Calculated properties

Ni2W2Si3Ge (space group No. 99)
functional: AM05
N(E) within ~0.2 eV of EF: 0.723 states/eV per atom

TiZrBi (space group P4/nmm)
functional: r2SCAN meta-GGA
N(E) within ~0.2 eV of EF: 1.292 states/eV per atom

La2CoFeSi4 (space group No. 38)
functional: N12
N(E) within ~0.2 eV of EF: 0.509 states/eV per atom

Ag4Co (space group Ibam)
functional: MS1
N(E) within ~0.2 eV of EF: 0.373 states/eV per atom
spin polarisation in the vicinity of the Fermi level: -22.95 %
highest spin magnetic moment among all atomic sites: 2.006 μB

Nb3CrAl2B2 (space group No. 156), cell parameters taken from Nb3CrAl2C2
functional: DFT-LDA
N(E) within ~0.2 eV of EF: 0.442 states/eV per atom

MnCo2InN (space group No. 123)
functional: MS-B86bl
N(E) within ~0.2 eV of EF: 0.564 states/eV per atom
spin polarisation in the vicinity of the Fermi level: -37.86 %
highest spin magnetic moment among all atomic sites: 2.940 μB

AgCu2Sn4 (space group C2/m)
functional: r2SCAN meta-GGA
N(E) within ~0.2 eV of EF: 0.354 states/eV per atom

Zr3TiNb2Ge4 (space group No. 38), +2.25% shear deformation between [001] and [010]
functional: GGA-PBEsol
N(E) within ~0.2 eV of EF: 0.473 states/eV per atom
energy relative to the unstrained structure: 2.644 meV/atom
shear component of the stress tensor: 2.152 GPa

SrBi2Se6 (space group No. 162)
functional: rSCAN
N(E) within ~0.2 eV of EF: 0.474 states/eV per atom

ScNb4Fe5 (space group No. 123), +2.4% strain along [100], no Poisson relaxation
functional: r2SCAN meta-GGA
N(E) within ~0.2 eV of EF: 0.722 states/eV per atom
spin polarisation in the vicinity of the Fermi level: 44.11 %
highest spin magnetic moment among all atomic sites: 1.695 μB

cubic Nb3Sn
functional: DFT-LDA
N(E) within ~0.2 eV of EF: 1.504 states/eV per atom

Ru2PtAgAl6 (space group Amm2)
functional: HSE06 hybrid DFT
N(E) within ~0.2 eV of EF: 0.112 states/eV per atom

Y8Pd (space group No. 189)
functional: SCAN
N(E) within ~0.2 eV of EF: 1.291 states/eV per atom

Al3Sb2Se (space group No. 71)
functional: r2SCAN meta-GGA
N(E) within ~0.2 eV of EF: 0.232 states/eV per atom
Hill-averaged shear modulus GH: 45.40 GPa
Young's modulus E in the Hill approximation: 111.7 GPa
Poisson's ratio from the Hill-averaged bulk and shear moduli: 0.231
polycrystalline longitudinal sound velocity: 5.083 km s⁻¹
shear sound speed (polycrystalline): 3.008 km s⁻¹

Zr5Ni4Al (space group No. 83), +1.6% strain along [110], no Poisson relaxation
functional: r2SCAN meta-GGA
N(E) within ~0.2 eV of EF: 0.622 states/eV per atom
energy relative to the unstrained structure: 2.687 meV/atom
σ_uniaxial (tensile > 0): 3.345 GPa

CsGaCl3 (space group No. 221)
functional: MS2
N(E) within ~0.2 eV of EF: 0.171 states/eV per atom